DFT results

a free-standing (100) film of 6 cation layers cut from polar orthorhombic (Pca21) HfO2, polar axis c, at +3% biaxial strain, bare by one-shot HSE06 on r2SCAN+rVV10 orbitals and geometries (remark: not checked against measurements) => energy of the corresponding bulk at the same strain with respect to unstrained monoclinic (P21/c) bulk 154.3 meV per cation
freestanding (011)-oriented Hf<sub>0.5</sub>Zr<sub>0.5</sub>O<sub>2</sub> thin film 8 cation layers thick, cut from the ferroelectric orthorhombic Pca2_1 phase, polar axis c, Hf and Zr in alternate planes, at +3% biaxial strain, bare, faces named by its polarization as cut by r2SCAN+rVV10 (remark: not checked against measurements) => energy of the corresponding bulk at the same strain with respect to unstrained monoclinic (P21/c) bulk 103.9 meV per cation
freestanding (011)-oriented ZrO<sub>2</sub> thin film 8 cation layers thick, cut from the ferroelectric orthorhombic Pca2_1 phase, polar axis: c, biaxial strain: +3%, adsorbates: none, face labels: by as-cut polarization by r2SCAN on r2SCAN+rVV10 geometries (remark: not checked against measurements) => energy of the corresponding bulk at the same strain with respect to unstrained monoclinic (P21/c) bulk 99.3 meV per cation